With r2SCAN, we obtain for Tl2Ta3NbO11 (10-1) (C2/c) a surface energy of 0.9 J/m2.
Calculations on LaZn2 (Imma) with r2SCAN yield a logarithmic mean energy of the phonons that couple of 9.1 meV, a London penetration depth without defects in r2SCAN of 75 nm, a coherence length without defects in r2SCAN of 37 nm, a spread of the superconducting gap over the Fermi surface in r2SCAN of 30 % and a product of λ and the phonons' mean square energy in r2SCAN of 119 meV².
Calculations on GeSiAs2 (P3m1) (temperature: 300) with r2SCAN+D4 yield a lattice thermal conductivity along c at 300 K by the Boltzmann equation in r2SCAN of 2.73 W/(m K).
Calculations on VCoGe (Pnma) with r2SCAN yield a net moment of 0.0 μB/atom.
With r2SCAN, we obtain for MgHf6N8 (Fm-3m) a density of 11.28 g/cm³, an energy above competing phases of 67 meV/atom, a cohesive energy of 6.99 eV/atom and a states at Fermi level of 0.12 per eV per atom.
Calculations on ZnGa2ZrN4 (102) (I-42m) with r2SCAN yield an ionization energy of 4.5 eV.
Calculations on CsTaI6 (100) (C2/c) with r2SCAN+rVV10 yield a surface energy of 0.2 J/m2.
With HSE06, we obtain for Mg3Zn3Mn2Mo7ON14 (P3m1) a calculated band gap of 1.1 eV.
With AMSET without the carriers' screening of phonons (r2SCAN's bands fitted to HSE06's, with spin-orbit coupling), we obtain for SiAsTe (Pnna) (temperature: 600, bands: hse06, carriers: electrons, doping: 19) a mobility of electrons at 600 K by AMSET of 27 cm²/(V s), a mobility of electrons at 600 K by AMSET along the second-best axis of 36 cm²/(V s), a share of polar phonons in the pure crystal's scattering of electrons at 600 K of 87 %, a rate at which polar phonons scatter electrons in the pure crystal at 600 K of 85.2 per ps, a mobility with 10¹⁹ electrons per cm³ at 600 K by AMSET of 22 cm²/(V s) and a conductivity with 10¹⁹ electrons per cm³ at 600 K by AMSET of 35 S/cm.
Calculations on La3Cu3Bi2Sb2 (301) (I2_13) with r2SCAN (remark: may be polar) yield a surface energy of 1.0 J/m2.
With r2SCAN, we obtain for Al2Si2O7 (Fdd2) a density of 3.25 g/cm³, an energy above competing phases of 48 meV/atom and a cohesive energy of 6.42 eV/atom. In experiments on Al2Si2O7 (metakaolinite), the density is 2.6 g/cm³ (298 K).
With r2SCAN, we obtain for Li2ZnSeS (R3m) an energy of formation of -1.2 eV/atom.
With Boltzmann equation in PET-MAD, on a structure that the potential relaxed and DFT didn't, we obtain for ZnBe2S3 (Cmc2_1) (temperature: 300) a share of the lattice thermal conductivity that is tunnelling between modes at 300 K by the Boltzmann equation in a learned potential of 0.98 %, a share of the heat-carrying phonons' scattering that is by four-phonon collisions at 300 K by the Boltzmann equation in a learned potential of 4.7 %, a free path beyond which half of the heat is carried at 300 K by the Boltzmann equation in a learned potential of 259.4 nm, a lattice thermal conductivity along a at 300 K by the Boltzmann equation in a learned potential of 20.10 W/(m K), a lattice thermal conductivity along b at 300 K by the Boltzmann equation in a learned potential of 22.38 W/(m K) and a lattice thermal conductivity along c at 300 K by the Boltzmann equation in a learned potential of 24.14 W/(m K).
Calculations on ZrRhAs (F-43m) (carriers: holes) with full matrix elements in PBEsol, on HSE06's bands yield a hole mobility from full matrix elements of 240 cm²/(V s).
With HSE06, we obtain for Be2SeS (P-4m2) a lattice thermal conductivity in its best direction at 300 K by the Boltzmann equation in HSE06 of 92.93 W/(m K).
With r2SCAN, we obtain for YInO2F2 (011) (P2_1) a surface energy of 1.0 J/m2.
Calculations on BiThNSe2 (P4/nmm) (temperature: 600, bands: hse06, carriers: electrons, doping: 19) with r2SCAN's bands fitted to HSE06's (with spin-orbit coupling) yield a band gap of the bands used, in HSE06 with spin-orbit coupling of 0.31 eV.
Calculations on AgGaSi2P4 (I-4) (temperature: 300, grain: 50) with r2SCAN yield a lattice thermal conductivity along c at 300 K by the Boltzmann equation in r2SCAN of 14.37 W/(m K) and a share of the lattice thermal conductivity in r2SCAN at 300 K that is left in grains of 50 nm of 24 %.
Calculations on the (20-21) surface of SrInGaAs2 (P63mc) with r2SCAN (remark: may be polar) yield a surface energy of 0.7 J/m2.
Calculations on Pr4BiPdSe3 (Amm2) with r2SCAN+rVV10 yield a shear modulus of 29 GPa and a Young's modulus of 78 GPa.
With r2SCAN+rVV10, we obtain for Ga3AlSb2As2 (P-4m2) a calculated band gap of 0.6 eV.
With r2SCAN, we obtain for CaHgSi (F-43m) a density of 6.11 g/cm³, an energy above competing phases of 215 meV/atom, a cohesive energy of 2.67 eV/atom and a states at Fermi level of 0.05 per eV per atom.
Calculations on Zn3ZrTi2N6 (P31m) with r2SCANh yield a calculated band gap of 2.4 eV.
With r2SCAN+rVV10, we obtain for Ge3Te2Cl6 (P-1) a net moment of 0.0 μB/atom.
With Boltzmann equation in r2SCAN, we obtain for TmCoH3 (Cmcm) a share of the lattice thermal conductivity that is tunnelling between modes at 300 K by the Boltzmann equation in r2SCAN of 1.00 %, a ratio of the lattice thermal conductivity in r2SCAN at 300 K in the best direction to that in the worst of 1.6 and a mean width of the phonons, as a share of their frequency, in r2SCAN at 300 K of 1.4 %.
Calculations on Pb4Hf3TiO12 (Pm) with HSEsol yield a volume of 14 Å³/atom.
Calculations on V3NiB5 (Cmcm) with phonons alone in r2SCAN, at 300 K yield a mean free path of electrons at 300 K in r2SCAN of 6.7 nm.
With r2SCAN, we obtain for CaDy2Ta2WN6 (C2221) a bulk modulus of 260 GPa.
With r2SCAN+rVV10, we obtain for Ba4Bi2Te (100) (I-42d) a surface energy of 0.6 J/m2.
Calculations on Hg2CdZnSe4 (P-42m) (temperature: 300) with r2SCAN+rVV10 yield a lattice thermal conductivity in its best direction at 300 K by the Boltzmann equation in r2SCAN of 0.82 W/(m K), a mean lattice thermal conductivity with one isotope of each element at 300 K by the Boltzmann equation in r2SCAN of 0.73 W/(m K), a share of the heat-carrying phonons' scattering that is by four-phonon collisions in r2SCAN with dispersion forces at 300 K of 44 %, a free path beyond which half of the heat is carried at 300 K by the Boltzmann equation in r2SCAN of 5.4 nm, a lattice thermal conductivity along a at 300 K by the Boltzmann equation in r2SCAN of 0.82 W/(m K) and a lattice thermal conductivity along b at 300 K by the Boltzmann equation in r2SCAN of 0.82 W/(m K).
Calculations on Cu6HfO8 (Fm-3m) (temperature: 300, grain: 50) with Boltzmann equation in PET-OMat, on a structure that the potential relaxed and DFT didn't yield a share of the lattice thermal conductivity that is tunnelling between modes at 300 K by the Boltzmann equation in a learned potential of 3.59 %, a share of the heat-carrying phonons' scattering that is by four-phonon collisions at 300 K by the Boltzmann equation in a learned potential of 6.4 %, a free path beyond which half of the heat is carried at 300 K by the Boltzmann equation in a learned potential of 64.4 nm, a lattice thermal conductivity along a at 300 K by the Boltzmann equation in a learned potential of 8.41 W/(m K), a lattice thermal conductivity along b at 300 K by the Boltzmann equation in a learned potential of 8.41 W/(m K) and a lattice thermal conductivity along c at 300 K by the Boltzmann equation in a learned potential of 8.41 W/(m K).
With r2SCAN+rVV10, we obtain for Li2MgB3 (11-20) (P6_3/mmc) a surface energy of 1.1 J/m2.